| formula | symmetry | case | functional | remark | result |
|---|---|---|---|---|---|
| monoclinic At<sub>2</sub>Mn | C2/m, monoclinic | - | r2SCAN+rVV10 | - | unit-cell parameter a 7.342 angstrom; cell length b 4.223 angstrom; unit-cell parameter c 7.012 angstrom |
| rhombohedral ordered GeS<sub>0.5</sub>Se<sub>0.25</sub>Te<sub>0.25</sub> | R3m, rhombohedral | neutral S antisite on the Se site, 32-atom cell | HSE06 | - | calculated largest energy gap near the Fermi level 0.653 eV; calculated energy of the lowest unoccupied state relative to the highest occupied state 0.653 eV |
| tetragonal Al<sub>2</sub>Co | P4/mmm, tetragonal | Sn substitutional on Al, 1 in 16 | r2SCAN+SOC | - | average DOS within approximately ±0.4 eV of the Fermi level 0.429 states/eV per atom |
| orthorhombic Ag<sub>2</sub>Al<sub>6</sub>AsP<sub>3</sub>Te<sub>4</sub> | Fmm2, orthorhombic | - | HISS | - | hole effective mass (harmonic mean over directions) 0.611 m0 |
| ZrPtPd2 | Cmcm | (001) surface, 4.6 Å film | PBEsol | - | surface energy 1.86 J m-2 |
| tetragonal Ir<sub>4</sub>SiZn<sub>3</sub> | I4/mmm, tetragonal | - | r2SCAN | - | unit-cell parameter a 4.206 angstrom; unit-cell parameter c 12.00 angstrom |
| orthorhombic La<sub>2</sub>MnPd<sub>3</sub>Sb<sub>4</sub> | C222, orthorhombic | Pb substitutional on Sb (site 2 of 3), 1 in 12 | PBEsol | not the ground state | unit-cell parameter a 6.398 angstrom; cell length b 6.420 angstrom; unit-cell parameter c 10.90 angstrom; ⟨d<sub>NN</sub>⟩ (dopant site, 4-fold coordination) 2.765 angstrom; atomic volume change ΔΩ/Ω<sub>0</sub> 0.332 % |
| tetragonal In<sub>3</sub>Ir | P4<sub>2</sub>/mnm, tetragonal | Al substitutional on In (8-fold site), 1 in 24 | r2SCAN+SOC | - | average DOS within approximately ±0.4 eV of the Fermi level 0.278 states/eV per atom |